{"formula": "Y2AuAl", "sg": "Fm-3m", "xc": "r2SCAN", "V/N [Å3/atom]": 23.7}
{"formula": "Hf3OsAu2Al", "sg": "Cmcm", "xc": "r2SCAN", "ΔHf [eV/atom]": -0.45}
{"formula": "VSbI2", "sg": "P-3m1", "xc": "HSE06", "calculated direct band gap [eV]": 1.90}
{"formula": "PdAlSi", "sg": "F-43m", "xc": "r2SCAN", "V/N [Å3/atom]": 16.1}